Q: What does HSE06 on r2SCAN geometries give for an O atom (neighbours Zn at 1.87 Å (which has 3 O), Zn at 1.98 Å (4 O), Zn at 2.08 Å (4 O), In at 2.20 Å (3 O); 2.55 Å from the defect) at an O vacancy (charge 0; the missing O was bonded to 3 In and 1 Zn; nearest metals In at 1.5 Å, In at 2.0 Å, Zn at 2.8 Å, In at 2.8 Å and In at 3.3 Å) in low-density amorphous InGaZnO₄ (5.24 g/cm³) (remark: such values missed their lab check; a learned potential made the glass)?
A: The oxygen-17 quadrupolar coupling C_Q is -2.31 MHz and the asymmetry parameter η of the electric field gradient tensor is 0.79.